compound; symmetry; case; method; remark; result
Bi3SbTe6; P21/m; -; PBEsol; -; "calculated maximum gap around the Fermi energy 0.512 eV; calculated E_gap (HOMO-LUMO) 0.512 eV"
ilmenite cadmium metastannate; -; H on the O site, 1 out of 24; HSE06; doubtful: it includes the strain energy of another functional's geometry; energy of substitution 4.2 eV
RbUAuTe3(110) surface; Cmcm; 4.2-Å-thick slab; PBEsol; -; magnetic moment 0.3 μ_B/atom
HfS2Cl2; C2/m; -; r2SCAN+D3(BJ); -; mean S NN distance 2.060 angstrom
Hf2TiTaN; P4/mmm; Nb on the Hf site, 1 out of 12; r2SCAN+SOC; -; DOS near EF (about ±0.4 eV) 0.653 states/eV per atom
H2MnOCl2; Pnma; (100) surface, 4.4 Å film; PBEsol+U; -; calculated energy band gap 4.1 eV
InAl3BAs5; R3m; -; r²SCAN; -; "lattice constant a 3.962 angstrom; length of lattice vector c 48.99 angstrom"
MgAg2Zn; Fm-3m; Cd on the Mg site, 1 out of 8; HSE06; -; DOS near EF (about ±0.4 eV) 0.248 states/eV per atom
silicon monotelluride; Cmc2_1; 2D form, 2-layer-thick film; rVV10; -; valence band maximum below the vacuum level 4.6 eV
Zr6PdIn(100) surface; I4/mmm; 6.6-Å-thick slab; HSE06; doubtful: it includes the strain energy of another functional's geometry; E_surf 1.6 J/m^2
Ga5P4As; I-4m2; -; PBEsol; -; compression modulus 81 GPa
SnGe13; R3m; neutral Ge vacancy (site 13 of 13), 42-atom simulation cell, Sn-rich chemical potentials; HSE06; doubtful: the cell isn't fully relaxed; E_form 1.4 eV